Computed values

TiRh (Cmmm)
functional: TPSS
DOS within ~0.4 eV of EF: 0.991 states/eV per atom

ScBiSe (P4/nmm)
functional: N12
DOS within ~0.4 eV of EF: 0.478 states/eV per atom

Ba3CaSn2Bi2 (Fmmm)
functional: r2SCAN
DOS within ~0.4 eV of EF: 0.479 states/eV per atom
ω_max(Γ) of the simulation cell: 130.7 cm⁻¹

FeBe3 (P4/mmm)
functional: HSE06
remark: not the ground state; doubtful: it relaxed to a cell whose proportions differ from the given one's by over 8%
DOS within ~0.4 eV of EF: 0.243 states/eV per atom
ω_max(Γ) of the simulation cell: 587.7 cm⁻¹
maximum atom-resolved spin moment: 2.347 μB

Pt3TeSSe4 (Cm)
functional: r²SCAN+D3(BJ)
DOS within ~0.4 eV of EF: 0.230 states/eV per atom
ω_max(Γ) of the simulation cell: 317.6 cm⁻¹
mixing energy relative to Pt3S2Se4 and Pt3Te2Se4 in the Cm structure: 8.044 meV per atom

Hf2Zr4TiVN4 (Imm2)
functional: optB88-vdW
DOS within ~0.4 eV of EF: 0.549 states/eV per atom

CrNi2PtN (P4/mmm)
functional: PBEsol
DOS within ~0.4 eV of EF: 1.091 states/eV per atom
near-EF spin polarization: 26.39 %
ω_max(Γ) of the simulation cell: 740.7 cm⁻¹
maximum atom-resolved spin moment: 1.496 μB

IrGe (Pnma)
functional: LDA
DOS within ~0.4 eV of EF: 0.517 states/eV per atom

Co5Al3 (Im-3m)
functional: r²SCAN+SOC
DOS within ~0.4 eV of EF: 0.386 states/eV per atom
maximum atom-resolved spin moment: 2.155 μB
largest orbital moment magnitude on any atom: 0.066 μB

Pb4GeCSn2 (R3m)
functional: PBEsol
DOS within ~0.4 eV of EF: 0.357 states/eV per atom
ω_max(Γ) of the simulation cell: 589.6 cm⁻¹

Mg4IrMn (I422)
functional: PBEsol
DOS within ~0.4 eV of EF: 0.683 states/eV per atom
near-EF spin polarization: -43.52 %
ω_max(Γ) of the simulation cell: 289.9 cm⁻¹
maximum atom-resolved spin moment: 3.547 μB

TiNb2CoIr2Al6 (Cmmm)
functional: HISS
DOS within ~0.4 eV of EF: 0.258 states/eV per atom
mixing energy relative to Ti3CoIr2Al6 and Nb3CoIr2Al6 in the Cmmm structure: -17.48 meV per atom

Sr2Au2BiSb (P-4m2)
functional: r2SCAN
DOS within ~0.4 eV of EF: 0.098 states/eV per atom
ω_max(Γ) of the simulation cell: 145.8 cm⁻¹
mixing energy relative to SrAuBi and SrAuSb in the F-43m structure: 1.919 meV per atom

Al2CTe (P-4m2)
functional: PBEsol
DOS within ~0.4 eV of EF: 0.191 states/eV per atom
ω_max(Γ) of the simulation cell: 648.6 cm⁻¹

SrGe (P2_1/m)
functional: r2SCAN
DOS within ~0.4 eV of EF: 0.361 states/eV per atom

Pt4NiPd3Si4 (I-42m)
functional: r2SCAN
DOS within ~0.4 eV of EF: 0.164 states/eV per atom
ω_max(Γ) of the simulation cell: 462.4 cm⁻¹
mixing energy relative to PtNiSi and PtPdSi in the P4/nmm structure: 10.35 meV per atom